TiN(100) (clean surface), RuO4 adsorbed on a full inhibitor layer of butanoic acid (bound by nPrCOOH → C4H7O2* + ½ H2; 5.6 per nm²), 1.78 nm² cell by rev-vdW-DF2//r2SCAN+rVV10 (remark: not checked against measurements; its electronic state is in doubt; the adsorbed precursor is ionized, so this holds only at about one per cell) => molecular adsorption energy (negative if bound) -0.98 eV
hydroxylated m-HfO2(-111) (2.3 terminal OH/nm², 2.3 bridging OH/nm²), MoCl5 adsorbed on a full inhibitor layer of aniline (bound by aniline + OH* → C6H6N* + H2O; 4.6 per nm²), 1.31 nm² cell by optB88-vdW//r2SCAN+rVV10 (remark: not checked against measurements) => molecular adsorption energy (negative if bound) -0.75 eV